Calculated properties

| Compound | Case | Functional | Remark | Result |
|---|---|---|---|---|
| In-Ga-Zn oxide (amorphous, 1:3:6 metal atomic ratio) | metal with a share of the trapped electrons at an O vacancy holding one H (charge -1; with two electrons trapped on metals) | HSE06 on r2SCAN geometries | such values missed their lab check; a learned potential made the glass; some sites may ionize in a larger cell; some sites aren't minima in HSE06; some sites include a lasting rearrangement of the glass; most sites are probably less stable than at charge +1 | arithmetic mean of the unsigned ⁷¹Ga quadrupole couplings C_Q (eQV_zz/h) at 23 such gallium sites 20.8 MHz; ⁷¹Ga nuclear quadrupole coupling constant C_Q (smallest absolute value, 23 sites with Ga in that position) 8.3 MHz; ⁷¹Ga QCC magnitude (C_Q), max. of 23 sites where the metal is Ga 31.2 MHz; 1σ spread in the absolute ⁷¹Ga quadrupole coupling constant C_Q across 23 sites where the atom is Ga 6.0 MHz |
| In-Ga-Zn oxide (amorphous, 3:1:1 metal atomic ratio) | metal atom (of those within 4 Å) whose 1s level changes most at interstitial H (charge +1) | HSE06 on r2SCAN geometries | such values missed their lab check; a learned potential made the glass | arithmetic mean of the unsigned ⁷¹Ga quadrupole couplings C_Q (eQV_zz/h) at 4 such gallium sites 21.7 MHz; ⁷¹Ga nuclear quadrupole coupling constant C_Q (smallest absolute value, 4 sites with Ga in that position) 16.4 MHz; ⁷¹Ga QCC magnitude (C_Q), max. of 4 sites where the metal is Ga 27.8 MHz; 1σ spread in the absolute ⁷¹Ga quadrupole coupling constant C_Q across 4 sites where the atom is Ga 4.7 MHz |
| amorphous In-Ga-Zn oxide (In:Ga:Zn = 2:3:1) | metal atom (of those within 4 Å) whose 1s level changes most at an O vacancy (charge +2) | r2SCAN | such values missed their lab check; a learned potential made the glass; some sites include a lasting rearrangement of the glass | ⁷¹Ga QCC magnitude (C_Q), max. of 18 sites where the metal is Ga 65.1 MHz; 1σ spread in the absolute ⁷¹Ga quadrupole coupling constant C_Q across 18 sites where the atom is Ga 15.6 MHz |
| amorphous Ga-Zn-O with Ga:Zn = 5:1 | nearest metal to an H on metal at an O vacancy holding two H (charge 0) | LAK on r2SCAN geometries | such values missed their lab check; a learned potential made the glass; some sites include a lasting rearrangement of the glass | arithmetic mean of the unsigned ⁷¹Ga quadrupole couplings C_Q (eQV_zz/h) at 16 such gallium sites 19.7 MHz; ⁷¹Ga nuclear quadrupole coupling constant C_Q (smallest absolute value, 16 sites with Ga in that position) 9.9 MHz; ⁷¹Ga QCC magnitude (C_Q), max. of 16 sites where the metal is Ga 28.7 MHz; 1σ spread in the absolute ⁷¹Ga quadrupole coupling constant C_Q across 16 sites where the atom is Ga 6.0 MHz; average absolute ⁷¹Ga C_Q of the 6 Ga sites with 3 O bonds and 1 H bonds 20.6 MHz; average absolute ⁷¹Ga C_Q of the 3 Ga sites with 3 O bonds and 2 H bonds 19.1 MHz |
| amorphous In-Ga-O with In:Ga = 1:1 | nearest metal to an H on metal at interstitial H (charge -1) | LAK on r2SCAN geometries | such values missed their lab check; a learned potential made the glass; some sites include a lasting rearrangement of the glass; most sites probably have a lower form | arithmetic mean of the unsigned ⁷¹Ga quadrupole couplings C_Q (eQV_zz/h) at 20 such gallium sites 19.2 MHz; ⁷¹Ga nuclear quadrupole coupling constant C_Q (smallest absolute value, 20 sites with Ga in that position) 9.5 MHz; ⁷¹Ga QCC magnitude (C_Q), max. of 20 sites where the metal is Ga 30.2 MHz; 1σ spread in the absolute ⁷¹Ga quadrupole coupling constant C_Q across 20 sites where the atom is Ga 6.6 MHz; average absolute ⁷¹Ga C_Q of the 7 Ga sites with 3 O bonds and 1 H bonds 22.4 MHz; average absolute ⁷¹Ga C_Q of the 12 Ga sites with 4 O bonds and 1 H bonds 17.5 MHz |
| amorphous In-Ga-Zn oxide (In:Ga:Zn = 1:3:2) | nearest metal to an H on metal at an O vacancy holding two H (charge 0) | r2SCAN | such values missed their lab check; a learned potential made the glass; some sites aren't minima in HSE06; some sites include a lasting rearrangement of the glass | arithmetic mean of the unsigned ⁷¹Ga quadrupole couplings C_Q (eQV_zz/h) at 10 such gallium sites 18.5 MHz; ⁷¹Ga nuclear quadrupole coupling constant C_Q (smallest absolute value, 10 sites with Ga in that position) 8.0 MHz; ⁷¹Ga QCC magnitude (C_Q), max. of 10 sites where the metal is Ga 28.4 MHz; 1σ spread in the absolute ⁷¹Ga quadrupole coupling constant C_Q across 10 sites where the atom is Ga 7.2 MHz |
| InGaZnO4 quenched into the amorphous state at 3 K ps⁻¹ | metal with a share of the trapped electrons at an O vacancy holding one H (charge -1; with two electrons trapped on metals) | LAK on r2SCAN geometries | such values missed their lab check; a learned potential made the glass; some sites may ionize in a larger cell; some sites include a lasting rearrangement of the glass; most sites are probably less stable than at charge +1 | arithmetic mean of the unsigned ⁷¹Ga quadrupole couplings C_Q (eQV_zz/h) at 24 such gallium sites 24.5 MHz; ⁷¹Ga nuclear quadrupole coupling constant C_Q (smallest absolute value, 24 sites with Ga in that position) 9.8 MHz; ⁷¹Ga QCC magnitude (C_Q), max. of 24 sites where the metal is Ga 51.9 MHz; 1σ spread in the absolute ⁷¹Ga quadrupole coupling constant C_Q across 24 sites where the atom is Ga 9.8 MHz |